Simulation summary

compound; case; functional; remark; isotropic ¹³⁹La hyperfine coupling a [MHz]; axial ¹³⁹La hyperfine coupling b (A∥ = a + 2b) [MHz]
A-type La2O3; C-for-O substitution, charge 0, spin 1, on the O site with 6 La at a mean 2.73 Å, about C2h symmetry, nucleus: La with 6 O at 2.34 to 2.76 Å and 1 C at 2.79 Å, 2.79 Å from the atom with the most spin, mean of 4 alike; DD-PBE0 on HSE06 geometries; the isotropic part lacks core polarization; 46.4; 13.7